We ran optB88-vdW//r²SCAN+rVV10 on the reaction [C2H3O2]* + HfCpCl3 → Cl* + [C2H3O2]Hf(C5H5)Cl2 (HfCpCl3 = trichloro(cyclopentadienyl)hafnium) at a full inhibitor layer of acetic acid (bound by AcOH + NH2* → C2H3O2* + NH3; 4.3 per nm²), less one molecule per cell, on amorphous Si3N4 with 4.3 NH2 and 4.3 NH per nm² (1.16 nm² cell) (remark: not checked against measurements; its edge-sharing tetrahedra may be unusually reactive; one patch of a glass that a learned potential made; the slab has a lower form) and found that its transition-state energy relative to the separated reactants is 0.49 eV, its transition-state energy relative to the adsorbed state is 1.98 eV, its reaction energy with the products still adsorbed, referenced to the separated reactants is -0.91 eV and its reaction energy from the separated reactants to the separated products is 0.15 eV.
When interstitial tantalum (Ta_i) in zinc-blende SiGe (ordered alloy, lowest-energy configuration along the migration path) is calculated with DFT-PBEsol (remark: not checked against measurements), the V_rel (q = 0) is 8.0 Å3.
When CrB-type ScSi (Cmcm, No. 63) ((001) single crystal, in-plane transport perpendicular to [100], fully diffuse surface scattering (p = 0)) is calculated with r²SCAN + a Boltzmann size-effect model (remark: not checked against measurements; its bulk resistivity comes from a calculation that missed its lab check), the thin-film resistivity at 295 K and 5 nm thickness is 90.5 μΩ·cm, the thin-film resistivity at 295 K and 10 nm thickness is 59.5 μΩ·cm and the thin-film resistivity at 295 K and 20 nm thickness is 43.5 μΩ·cm.
When a C atom (bonded to 3 H and Si; C-Si 1.90 Å) of intact adsorbed SiMe4 on Ru(0001), with a quarter layer of O in hcp hollows (2×2) (coverage 0.99 per nm²) is calculated with r²SCAN on r²SCAN+rVV10 geometries, the atoms-in-molecules (AIM) charge on C in the ground state is -0.75 e, the C Bader charge (core-hole state, incl. hole charge) is -1.46 e and the adsorbate's uptake of Bader electrons in response to core ionisation (overstates the charge transfer) is 0.32.
We ran r²SCAN ΔSCF on r²SCAN+rVV10 geometries on a surface Al atom (bonded to 3 O, and to N of the adsorbate; 0.2 Å above the adsorbate-free surface's top heavy atom) beside intact adsorbed N2 on bare α-Al2O3 (0001) substrate (adsorption density 0.73 nm⁻²) (remark: its calibration, in a metal, may not carry over) and found that its Al 2p3/2 core-electron binding energy (CEBE) from the adsorbate-free substrate's vacuum level on a scale anchored to one measured line is 78.99 eV.
When CH3CNCH2(ads) on NiSi(111) with Ni/Si termination is calculated with r²SCAN+rVV10//rev-vdW-DF2 (remark: the same calculation in rev-vdW-DF2 missed its lab check), the formation energy w.r.t. CH4(g) + NH3(g) + H2(g) is 2.75 eV.
We ran DFT-HSE06 on interstitial carbon (C_i) in wurtzite AlN (chemical potentials referenced to the elemental phases) (remark: a lower state may be missing; not checked against measurements) and found that its midgap formation energy is 6.76 eV, its defect charge state q (EF at midgap) is 1 e, its formation energy in the +4 charge state with the Fermi level at the valence band maximum is 0.44 eV, its formation energy in the +2 charge state with the Fermi level at the valence band maximum is 1.87 eV, its formation energy in the +1 charge state with the Fermi level at the valence band maximum is 3.96 eV and its formation energy in the 0 charge state with the Fermi level at the valence band maximum is 6.81 eV.
When c-[C(CCH)CHCH(O)CHCHCH]* + O* → c-[C(CC)CHCH(O)CHCHCH]* + OH* on Mo(111) is calculated with RPBE//rev-vdW-DF2, the Ea relative to separately adsorbed reactants is 1.00 eV.